Compound & Symmetry & System & expt. & Theory & Remark & Result \\
\hline
IrRbCs₂H₆ & Fm3̄m, #225 & - & - & BEEF-vdW & - & formation energy -0.30 eV/atom \\
Ca2Cu4SeS3 & Cm & - & - & PET-MAD-S 1.6 (machine-learned potential) & - & transverse sound velocity vt of the polycrystalline aggregate 2.609 km s⁻¹; θD^el 333.1 K \\
ZrCo₂Ge₂ & I4/mmm, #139 & - & - & r2SCAN-L & - & density of states N(E) averaged over approximately EF ± 0.2 eV 0.606 states/eV per atom \\
hexagonal Ni₃N & - & - & - & DFT-HSE06 & - & softest optical mode frequency at q = 0 (negative if unstable) 145.3 cm⁻¹ \\
Ge2SSeTe2 & Imm2 & - & - & DFT (LDA) & - & softest optical mode frequency at q = 0 (negative if unstable) 44.34 cm⁻¹ \\
Fe₂Ba₃S₆ & I4/mmm, #139 & - & - & DFT-PBEsol & not the ground state & formation energy -1.32 eV/atom \\
CuGa3Bi2Te2 & P-4m2 & - & - & DFT-r2SCAN & doubtful & lattice contribution to the c-axis thermal conductivity at 300 K 7.329 W/m-K \\
BiCuSrTe₃ & P2₁/m, #11 & - & - & DFT-r2SCAN & - & cell volume per atom 32.2 Å³ per atom \\
zircon-type VDyO₄ & - & - & - & HSE03 & - & magnetization M 0.83 Bohr magnetons per atom \\
Al4NP2Sb & P-4m2 & - & - & DFT (LDA) & doubtful: the gap is so narrow that the bands may be crossed or inverted & calculated minimum direct energy gap 0.133 eV \\
NbTiGe & I4/mmm, #139 & - & - & DFT-r2SCAN & - & formation energy -0.58 eV/atom \\
AgRbTe & P6₃/mmc, #194 & on the lattice of CsAgTe & - & vdW-DF3-opt1 & - & calculated band gap 0.20 eV \\
AuCs₂As & Cmcm, #63 & at 8 GPa & - & DFT-r2SCAN & - & softest optical mode frequency at q = 0 (negative if unstable) 49.88 cm⁻¹ \\
Al₃NiZnIrZr₃ & P6̄, #174 & - & - & PBEsol+DMFT & - & maximum long-time d-shell magnetic moment in the paramagnetic phase 0.000 μ_B; largest instantaneous d-electron local moment 0.997 μ_B; m*/m_band 1.017 \\
InAgTe₂ & I4̄2d, #122 & at 2 GPa & InAgTe2 (I-42d) at ambient pressure: smallest direct gap = 1.12 eV (300 K, absorption) & DFT-HSE06 & - & calculated minimum direct energy gap 1.086 eV \\
FeZrBa₂O₆ & Fm3̄m, #225 & - & - & DFT-r2SCAN & - & cell volume per atom 13.4 Å³ per atom \\